MoCl5 adsorbed on a full inhibitor layer of acetylacetone (enol) (bound by Hacac + OH* → C5H7O2* + H2O; 3.6 per nm²), less one molecule per cell, on amorphous Al2O3 with 7.2 OH per nm² (1.11 nm² cell, gas at 10 Pa) was studied in transition-state theory on r²SCAN+rVV10 (remark: not checked against measurements; a better pose may have been missed; one patch of a glass that a learned potential made; the adsorbed precursor has a lower state, perhaps behind a barrier; the slab has a lower form; with estimated vibrations), where its base-10 logarithm of the equilibrium fractional coverage of the intact adsorbate at 400 °C, without reactions equals -7.9.
Bis(cyclopentadienyl)dimethylhafnium adsorbed on a full inhibitor layer of pyridine (bound by pyridine → pyridine*; 2.5 per nm²), less one molecule per cell, on clean (0001) facet of Ru (at a gas pressure of 10 Pa, in a 1.57 nm² simulation cell) was studied in transition-state theory on r²SCAN+rVV10 (remark: not checked against measurements; with estimated vibrations), where its base-10 logarithm of the equilibrium fractional coverage of the intact adsorbate at 250 °C, without reactions equals 0.0.
Within transition-state theory on HSE06-D3(BJ)//r²SCAN+rVV10, tricarbonyl(2,3-dimethylbutadiene)ruthenium adsorbed on a full inhibitor layer of trimethoxy(propyl)silane (bound by Si(nPr)(OMe)3 + H* → SiC5H13O2* + CH4O; 2.8 per nm²), less one molecule per cell, on amorphous SiO₂ with 4.1 OH per 100 Å² of surface (at a gas pressure of 10 Pa, in a 1.45 nm² simulation cell) (remark: not checked against measurements; one patch of a glass that a learned potential made; the slab has a lower form; with estimated vibrations) is found to have a base-10 logarithm of the equilibrium fractional coverage of the intact adsorbate at 250 °C, without reactions of -6.5.
Within transition-state theory on r²SCAN+rVV10, Mo(C6H6)2 adsorbed on a full inhibitor layer of (dimethylamino)trimethylsilane (bound by SiMe3(NMe2) → SiC5H14N* + ½ H2; 2.0 per nm²) on clean (110) facet of W (at a gas pressure of 10 Pa, in a 1.48 nm² simulation cell) (remark: not checked against measurements; a structure isn't fully relaxed; it binds more strongly between the inhibitors; rates may be too high at low temperature; the adsorbed precursor has a lower state, perhaps behind a barrier; with estimated vibrations) is found to have a base-10 logarithm of the equilibrium fractional coverage of the intact adsorbate at 250 °C, without reactions of -8.2.
Within transition-state theory on HSE06-D3(BJ)//r²SCAN+rVV10, HfCl4 adsorbed on a full inhibitor layer of 2,2,6,6-tetramethyl-3,5-heptanedione (enol) (bound by Hthd + NH2* → C11H19O2* + NH3; 1.7 per nm²) on amorphous Si₃N₄ with surface densities of 4.3 NH₂ and 4.3 NH per nm² (at a gas pressure of 10 Pa, in a 1.16 nm² simulation cell) (remark: not checked against measurements; one patch of a glass that a learned potential made; the slab has a lower form; with estimated vibrations) is found to have a base-10 logarithm of the equilibrium fractional coverage of the intact adsorbate at 250 °C, without reactions of -8.7.
MoO2Cl2 adsorbed on a full inhibitor layer of acetylacetone (enol) (bound by Hacac → C5H7O2* + ½ H2; 2.7 per nm²), less one molecule per cell, on clean (111) facet of Cu (at a gas pressure of 10 Pa, in a 1.48 nm² simulation cell) was studied in transition-state theory on optB88-vdW//r²SCAN+rVV10 (remark: not checked against measurements; with estimated vibrations), where its base-10 logarithm of the equilibrium fractional coverage of the intact adsorbate at 400 °C, without reactions equals -2.6.
Bis(ethylcyclopentadienyl)ruthenium adsorbed on a full inhibitor layer of acetic acid (bound by AcOH → C2H3O* + O* + ½ H2; 3.9 per nm²), less one molecule per cell, on clean (110) facet of Mo (at a gas pressure of 10 Pa, in a 1.54 nm² simulation cell) was studied in transition-state theory on rev-vdW-DF2//r²SCAN+rVV10 (remark: not checked against measurements; with estimated vibrations), where its base-10 logarithm of the equilibrium fractional coverage of the intact adsorbate at 250 °C, without reactions equals -5.1.
Bis(ethylbenzene)molybdenum adsorbed on a full inhibitor layer of aniline (bound by aniline → C6H6N* + ½ H2; 4.5 per nm²) on pristine TiN(100) (at a gas pressure of 10 Pa, in a 1.78 nm² simulation cell) was studied in transition-state theory on optB88-vdW//r²SCAN+rVV10 (remark: not checked against measurements; a structure isn't fully relaxed; with estimated vibrations), where its base-10 logarithm of the equilibrium fractional coverage of the intact adsorbate at 250 °C, without reactions equals -6.6.
HfI4 adsorbed on a full inhibitor layer of ethanol (bound by EtOH + OH* → C2H5O* + H2O; 5.9 per nm²) on amorphous HfO₂ with 6.7 OH per 100 Å² of surface (at a gas pressure of 10 Pa, in a 1.19 nm² simulation cell) was studied in transition-state theory on rev-vdW-DF2//r²SCAN+rVV10 (remark: not checked against measurements; one patch of a glass that a learned potential made; with estimated vibrations), where its base-10 logarithm of the equilibrium fractional coverage of the intact adsorbate at 250 °C, without reactions equals -9.1.
Bis(ethylcyclopentadienyl)ruthenium adsorbed on a full inhibitor layer of aniline (bound by aniline + OH* → C6H6N* + H2O; 4.2 per nm²) on Cu native-oxide surrogate, Cu₂O(100) with 5.6 bridging OH per square nanometer (at a gas pressure of 10 Pa, in a 1.43 nm² simulation cell) was studied in transition-state theory on optB88-vdW//r²SCAN+rVV10 (remark: not checked against measurements; with estimated vibrations), where its base-10 logarithm of the equilibrium fractional coverage of the intact adsorbate at 250 °C, without reactions equals -6.4.